Simulation summary

[a mean-field microkinetic model on RPBE//rev-vdW-DF2 (worse than guessing on published processes)] thermal ALD of Ir on Ir(211) using Ir(acac)(CO)2 and H2, doses: 10 Pa for 2 s then 100 Pa for 10 s, with 5 s purges, acac: acetylacetonate (remark: this model missed its lab check; every site acts as a step edge in the model; the precursor already loosens a ligand as it lands; the model has no sink for the precursor's carbon, so any that stays limits growth; no sign that the precursor is stable): upper temperature limit of the ALD window (scanned from 50 to 400 °C) = 400 °C
[a mean-field microkinetic model on optB88-vdW//rev-vdW-DF2 (worse than guessing on published processes)] thermal atomic layer deposition of Ru on Ru(0001) using Ru(CO)5, O3 and H2, pulsed in that order, doses: 10 Pa for 2 s then 100 Pa for 10 s then 100 Pa for 10 s, with 5 s purges (remark: this model missed its lab check; the model has no sink for the precursor's carbon, so any that stays limits growth; no sign that the precursor is stable): upper temperature limit of the ALD window (scanned from 50 to 400 °C) = 50 °C
[a mean-field microkinetic model on r2SCAN+rVV10//rev-vdW-DF2 (worse than guessing on published processes)] thermal ALD of Rh on Rh(111) from Rh(acac)(CO)2, then chd, doses: 10 Pa for 2 s then 100 Pa for 10 s, with 5 s purges, acac: acetylacetonate, chd: 1,3-cyclohexadiene (remark: this model missed its lab check; the model has no sink for the precursor's carbon, so any that stays limits growth; no sign that the precursor is stable; the slab's lower magnetic state isn't used): upper temperature limit of the ALD window (scanned from 50 to 400 °C) = 200 °C
[a mean-field microkinetic model on optB88-vdW//rev-vdW-DF2 (worse than guessing on published processes)] Mo thermal ALD on Mo(110) with a CpMoH(CO)3–O2–CH3OH dosing sequence, doses: 10 Pa for 2 s then 100 Pa for 10 s then 100 Pa for 10 s, with 5 s purges (remark: this model missed its lab check; the model has no sink for the precursor's carbon, so any that stays limits growth; no sign that the precursor is stable; saturation is unsure, as dense layers rebuild the surface; the window has gaps): upper temperature limit of the ALD window (scanned from 50 to 400 °C) = 400 °C